Li as an interstitial at the interface of SiO2 on Si(001), graded model, 1.69×10¹⁴ per cm² by HSE (remark: energies inside the insulator are largely the cost of charging the slab; a lone dopant may differ; an idealized interface; this method failed its lab check) => interstitial energy in the silicon interior with respect to the main interface site 1.04 eV, ΔE (main interface site → interfacial interstitial site) 0.00 eV
NiGe(101)/Ge(111) contact with P dopant atoms on interfacial Ge sites, at a coverage of 1.79 × 10¹⁴ atoms cm⁻² by HSE (remark: an idealized interface; the same calculation in r2SCAN failed its lab check) => relative energy E_rel on an interior Ge lattice site (main interface site taken as zero) 1.29 eV, energy for Ge-site substitution in the third atomic layer of Ge with respect to the main interfacial site 0.93 eV, site energy w.r.t. the main interface site (substituting for Ge, 1st NiGe atomic layer) 0.00 eV, energy at the Ge site in bulk NiGe relative to the main interface site 0.23 eV
Mn-on-Ga or Mn-on-In substitutional defect at the interface of In0.5Ga0.5As on (001) InP, at a coverage of 1.43 × 10¹⁴ atoms cm⁻² by r²SCAN => energy at the In site in bulk InP relative to the main interface site 0.08 eV, dopant energy when replacing indium in the seventh atomic layer on the InP side, referenced to the principal interface site 0.08 eV, energy difference (In site in the 3rd atomic plane of InP minus main interface site) 0.03 eV, site energy w.r.t. the main interface site (substituting for In, 1st InP atomic layer) 0.01 eV, relative energy (Ga site in the 2nd atomic layer of In0.5Ga0.5As vs. main interface site) 0.00 eV, energy at the In site in bulk In0.5Ga0.5As relative to the main interface site 0.05 eV
interfacial aluminum impurity on silicon lattice sites, Pt2Si(001) on Si(001), at a coverage of 1.69 × 10¹⁴ atoms cm⁻² by r²SCAN (remark: the contact is strongly strained; an idealized interface; this method failed its lab check) => energy at the Si site in bulk Pt2Si relative to the main interface site -0.04 eV